First-principles data

When LaY3Ag4O4 (I4mm) is calculated with r2SCAN, the density is 6.533 g/cm³, the mean distance to the nearest neighbour is 2.451 Å, the lattice constant a is 5.506 Å, the lattice constant c is 15.11 Å, the mean distance from La to its 4 nearest neighbours is 2.362 Å and the mean distance from Y to its 4 nearest neighbours is 2.220 Å. When IrAl5 (I4/mcm) is calculated with r2SCAN, the lattice constant a is 6.420 Å and the lattice constant c is 9.660 Å. We ran PBEsol on a Ga dopant on an Al site (Ga_Al) (site 1 of 3) in PtCuAl6 (P4/mmm) (substitution level 1/24) and found that its substitution energy is 0.04 eV. When an Y dopant on a Sc site (Y_Sc) in ScRhGe (Pnma) (substitution level 1/8) is calculated with WC (remark: doubtful: it includes the strain energy of another functional's geometry), the substitution energy is 0.11 eV. We ran r2SCAN on a Zr dopant on a Sc site (Zr_Sc) in Mg6LaSc (P4/mmm) (substitution level 1/4) and found that its lattice constant a is 5.159 Å, its lattice constant c is 7.332 Å, its mean distance from the doped site to its 8 nearest neighbours is 3.075 Å and its change in volume per atom is -0.609 %. We ran r2SCAN on a W dopant on a Mo site (W_Mo) in Ta2Mo (C2/m) (substitution level 1/12) and found that its lattice constant a is 9.839 Å, its lattice constant b is 4.534 Å, its lattice constant c is 5.615 Å, its mean distance from the doped site to its 8 nearest neighbours is 2.784 Å and its change in volume per atom is 0.050 %. When ordered Sn1.5Si0.5S3 (R3) is calculated with HSE06, the electron effective mass is 0.74 electron masses. When a neutral Ag antisite on the Cu site (Ag_Cu) in AgCu2VSe4 (P-42m) (32-atom cell, chemical potentials of the pure elements) is calculated with PBEsol, the formation energy is 0.60 eV. When Y2Pd6B (R-3m) is calculated with PBEsol, the lowest optical phonon at the zone centre (negative if imaginary) is 87.79 cm⁻¹. When a Hg dopant on an Al site (Hg_Al) in In2AlAs3 (Cm) (substitution level 1/5) is calculated with PBEsol (remark: doubtful), the substitution energy is 1.54 eV. When SiTeS (C2) is calculated with HSE06+D3(BJ), the calculated band gap is 1.59 eV. We ran PBEsol on MgIr2Sn2 (P2/c) and found that its density of states within about 0.4 eV of the Fermi level is 0.407 states/eV per atom. We ran PBEsol on Ba2CaRuFe2O9 (P-3m1) and found that its volume is 11.7 Å³ per atom. We ran Stillinger-Weber (force field) on ordered Cd0.25Zn0.75Se0.5Te0.5 (P3m1) and found that its shear modulus (Hill average) is 28.13 GPa, its Young's modulus (Hill average) is 73.85 GPa, its elastic constant C11 is 105.1 GPa, its elastic constant C12 is 50.31 GPa, its elastic constant C13 is 42.80 GPa and its elastic constant C33 is 108.7 GPa. We ran PET-OMat-S (machine-learned potential) on a Si dopant on a Ge site (Si_Ge) in Zr5Ge3 (P6_3/mcm) (substitution level 1/12) and found that its substitution energy is -0.03 eV. We ran PBEsol on a neutral missing Ti atom (v_Ti) in TiNbSi4 (C2/m) (36-atom cell, chemical potentials of the pure elements) and found that its formation energy is 2.16 eV. When an As dopant on a Sn site (As_Sn) in Hf3Zr3MnSn2 (P-62m) (x_As = 16.7%) is calculated with rev-vdW-DF2, the density of states within about 0.4 eV of the Fermi level is 1.015 states/eV per atom. We ran PET-OMat-S (machine-learned potential) on TiV5Mn4 (P4/mmm) and found that its bulk modulus is 198 GPa. We ran HSE06 on Ti2NbRu6Al3 (C2/m) and found that its density of states within about 0.4 eV of the Fermi level is 0.553 states/eV per atom. When Li substituting for Mg (next to 1 Bi, 1 In and 10 Mg) in Mg14InBi (P-6m2) (1 in 42) is calculated with AM05 (remark: doubtful), the density of states within about 0.4 eV of the Fermi level is 0.419 states/eV per atom. We ran LDA on the Cu5In (10-10) surface (P-62m) (t_film = 4.0 Å) and found that its work function is 4.52 eV. When the Ta2WCu (110) surface (P4/mmm) (t_film = 4.6 Å) is calculated with PET-OMat-S (machine-learned potential), the surface energy is 2.35 J/m². We ran r2SCAN on Sn substituting for As in SrFe2PAs (I4mm) (1 in 5) and found that its lattice constant a is 3.883 Å, its lattice constant c is 11.53 Å, its mean distance from the doped site to its 4 nearest neighbours is 2.479 Å and its change in volume per atom is 1.522 %. When Ti2WRu (P4/mmm) is calculated with optB88-vdW (remark: doubtful: it includes the strain energy of another functional's geometry), the formation energy is -0.38 eV per atom. When the (10-10) surface of Ti6CoS2 (P-62m) (11.6 Å film) is calculated with vdW-DF-cx (remark: doubtful: it includes the strain energy of another functional's geometry), the surface energy is 1.89 J/m². We ran PBEsol on the Y3RuIn3Ge2 (10-10) surface (P-62m) (t_film = 12.5 Å) and found that its surface energy is 1.22 J/m². We ran SevenNet-l3i5 (machine-learned potential) on FeCo2Pt5Ni2 (P4/mmm) and found that its lowest optical phonon at the zone centre (negative if imaginary) is 47.33 cm⁻¹. When the (110) surface of Ti5Rh4Pt (P4/mmm) (8.2 Å film) is calculated with PBEsol, the density of states within about 0.2 eV of the Fermi level is 1.103 states/eV per atom. When LaAg2Zn2 (I4/mmm) is calculated with r²SCAN+SOC, the density of states within about 0.2 eV of the Fermi level is 0.703 states/eV per atom. When a neutral missing Cu atom (v_Cu) (site 2 of 2) in Ti2RhPtCu2Al2 (P-4m2) (32-atom cell, chemical potentials of the pure elements) is calculated with vdW-DF-cx (remark: doubtful: it includes the strain energy of another functional's geometry), the formation energy is 0.70 eV. When Ni6InSb (P-6m2) is calculated with PBEsol, the density of states within about 0.4 eV of the Fermi level is 0.903 states/eV per atom. We ran r2SCAN on LaY2Cu (P4/mmm) and found that its lattice constant a is 3.498 Å, its lattice constant c is 9.213 Å, its density is 5.600 g/cm³, its mean distance to the nearest neighbour is 3.118 Å and its shortest distance between two atoms is 2.992 Å.